DFT results

Q: What does MACE-MPA-0 (machine-learned potential) give for In_Al in Hf3Rh2Al3 (P-62m, hexagonal) (1 in 9)?
A: The ΔE_sub is 0.31 eV.

Task: estimate the HSE06 result for Nb_In in zinc-blende InN (1 in 16) (remark: doubtful: it includes the strain energy of another functional's geometry).
Answer: ΔE_sub -1.42 eV

Task: estimate the LDA result for Ag substituting for Ru in MgRuIn2 (Cmcm) (1 in 6) (remark: doubtful: it includes the strain energy of another functional's geometry).
Answer: ΔE_sub -0.29 eV

Q: What does r²SCAN+D3(BJ)-ATM+SOC give for Te_Sb (next to 4 Ga) in Ga5AlAs4Sb2 (P3m1, trigonal) (1 in 8) (remark: doubtful: it includes the strain energy of another functional's geometry)?
A: The ΔE_sub is 0.27 eV.

Task: estimate the r2SCAN result for Ge_As in BaHfAs2O8 (P-3, trigonal) (1 in 6).
Answer: ΔE_sub 1.32 eV

Q: What does PET-OMat-S (machine-learned potential) give for Mn_Co in Ca2CoC2N2 (C2/c, monoclinic) (1 in 4)?
A: The ΔE_sub is -0.36 eV.

Task: estimate the PET-MAD-S 1.6 (machine-learned potential) result for Pb_Ga in Hf2Mn3Ga (P6_3/mmc, hexagonal) (1 in 6).
Answer: ΔE_sub 2.15 eV

Task: estimate the r2SCAN result for Al_Fe in FeCo8Ni (Pm, monoclinic) (1 in 4).
Answer: ΔE_sub -0.74 eV

Task: estimate the PET-OMat-S (machine-learned potential) result for Ir_Rh in Fe4RhNi3 (Pmma, orthorhombic) (1 in 4).
Answer: ΔE_sub -0.04 eV

Q: What does r2SCAN give for Sb_Te (site 3 of 4) in Mo3VTe8 (P-6m2, hexagonal) (1 in 24) (remark: doubtful: it includes the strain energy of another functional's geometry)?
A: The ΔE_sub is 1.22 eV.

Task: estimate the r²SCAN+D3(BJ)-ATM result for Pd_Sn in zeta′-Au5Sn (1 in 4) (remark: doubtful).
Answer: ΔE_sub 0.03 eV

Q: What does PBEsol give for Hg_Au in Pd2AuZn (P4/mmm, tetragonal) (1 in 8)?
A: The ΔE_sub is -0.38 eV.

Q: What does r²SCAN+rVV10 give for Ni_Si in β-Sr2SiO4 (P2_1/c, monoclinic) (1 in 4)?
A: The ΔE_sub is 8.62 eV.

Q: What does PBEsol give for Ir_Ta in M-type GdTaO4 (C2/c, monoclinic) (1 in 4)?
A: The ΔE_sub is 9.18 eV.

Task: estimate the PBEsol result for Ba substituting for K (next to 4 K, 3 Mg and 4 Sn) in K4MgCdSn2 (P-6m2) (1 in 16) (remark: doubtful).
Answer: ΔE_sub -0.59 eV

Task: estimate the PBEsol result for P_S in ordered AgInS0.5Te1.5 (C2, monoclinic) (1 in 4).
Answer: ΔE_sub 1.24 eV